First-principles data

SiCl$_{2}$(ads) → SiCl(ads) + Cl(ads) on Mo$_{3}$Si(110) (Si termination, Si precoverage 14.8 nm⁻²), slab cell with a surface area of 1.35 nm² by harmonic transition-state theory on rev-vdW-DF2 (remark: this method missed its lab check on clean surfaces' barriers; the layer has a lower arrangement that the search missed) => reactive sticking coefficient at 300 °C (log10) 0.0